Calculated properties

formula  space group  experiment  theory  result
MgBr2  P-3m1, trigonal  band gap = 8.2 eV  HSE06  theoretical bandgap energy 5.58 eV
Na2CoU2(C2O4)6·4H2O  P-1, triclinic  -  r2SCAN+U  formation energy from the elements -1.58 eV/atom
CaMn2O6  C2/m, monoclinic  -  r2SCAN+U  bulk modulus B 117 GPa
La2CoF8  C2/m, monoclinic  -  r2SCAN+U  Co magnetic moment 2.60 Bohr magnetons
Eu2In  Pnma, orthorhombic  -  r²SCAN  elastic shear modulus 13.4 GPa; Young's modulus 34.3 GPa; ν 0.28; mass density 6.86 g/cm³; K 24.8 GPa; A^U 0.46
Ba2SrSb2  P-3m1, trigonal  -  HSE06  theoretical bandgap energy 0.73 eV
La5GaBi2  Pbam, orthorhombic  -  r2SCAN+rVV10  elastic shear modulus 23.4 GPa; Young's modulus 59.7 GPa; ν 0.28; mass density 7.34 g/cm³; K 44.6 GPa; A^U 0.63
Sc3HfRu4  R-3m  -  r²SCAN  distance between the nearest hafnium and ruthenium atoms 2.74 angstrom; distance between the nearest scandium and ruthenium atoms 2.75 angstrom